Calculations on Ta4ReRu (Cmmm, No. 65) with r2SCAN yield a calculated density of 16.83 g/cc, an energy relative to the most stable decomposition products of -8 meV atom⁻¹, an E_coh per atom of 8.01 eV atom⁻¹ and a density of states at the Fermi level of 0.31 per eV per atom.
With r2SCAN, we obtain for Bi2GeS4 (Pnma) a calculated density of 5.64 g/cc, an energy relative to the most stable decomposition products of 60 meV atom⁻¹ and an E_coh per atom of 3.21 eV atom⁻¹.
Calculations on KCuThS3 (Cmcm, No. 63) with r2SCAN+rVV10 yield a calculated density of 4.88 g/cc, an energy relative to the most stable decomposition products of -19 meV atom⁻¹ and an E_coh per atom of 5.11 eV atom⁻¹.
With r2SCAN+rVV10, we obtain for AuSbTe (C2/c, No. 15) a calculated density of 9.06 g/cc, an energy relative to the most stable decomposition products of -35 meV atom⁻¹ and an E_coh per atom of 3.12 eV atom⁻¹.